Within transition-state theory on r²SCAN+rVV10, HfCl4 adsorbed on a full inhibitor layer of butylphosphonic acid (bound by BuPO3H2 + OH* → PC4H10O3* + H2O; 0.7 per nm²) on methylated amorphous SiO2 with 2.8 × 10¹⁴ Si-CH3/cm² and 1.4 × 10¹⁴ OH/cm² (SiOCH model) (1.45 nm² supercell) (remark: not checked against measurements; one patch of a glass that a learned potential made; the slab may have a lower form; with estimated vibrations) is found to have a Arrhenius activation energy of molecular desorption (250 °C) of 1.67 eV, a log10 of the prefactor of molecular desorption in s⁻¹ (250 °C) of 17.5, a log10 of the rate constant of molecular desorption in s⁻¹ (150 °C) of -2.5, a log10 of the rate constant of molecular desorption in s⁻¹ (250 °C) of 1.4 and a log10 of the rate constant of molecular desorption in s⁻¹ (350 °C) of 3.9.
3-hexyne adsorbed on amorphous Si3N4 with 4.3 NH2 and 4.3 NH per nm² (1.16 nm² cell) was studied in transition-state theory on rev-vdW-DF2//r²SCAN+rVV10 (remark: not checked against measurements; one patch of a glass that a learned potential made; the slab has a lower form), where its Arrhenius activation energy of molecular desorption (250 °C) equals 0.59 eV, its log10 of the rate constant of molecular desorption in s⁻¹ (150 °C) equals 9.9, its log10 of the rate constant of molecular desorption in s⁻¹ (250 °C) equals 11.2, its log10 of the rate constant of molecular desorption in s⁻¹ (350 °C) equals 12.1 and its log10 of the rate constant of molecular desorption in s⁻¹ (450 °C) equals 12.8.